Simulation summary

r2SCAN predicts that BiCu6O8 (space group R-3) has a largest atomic moment of 0.53 μB, a magnetisation of 0.00 T, a size of the spin polarisation at Fermi level of 0.00 % and a lead of parallel spins over the best other order of -53 meV per magnetic atom.
r2SCAN gives AlTi2O5 (space group Cmcm, no. 63) a largest atomic moment of 0.34 μB, a magnetisation of 0.13 T, a size of the spin polarisation at Fermi level of 100 % and a lead of parallel spins over the best other order of 5 meV per magnetic atom.
r2SCAN gives Mn2Os3Si (space group P-62m, no. 189) a largest atomic moment of 3.30 μB, a magnetisation of 0.00 T, a size of the spin polarisation at Fermi level of 0.00 % and a lead of parallel spins over the best other order of -191 meV per magnetic atom.
r2SCAN gives Ba4NiO5 (space group I4/m) a largest atomic moment of 1.64 μB, a magnetisation of 0.00 T and a lead of parallel spins over the best other order of -17 meV per magnetic atom.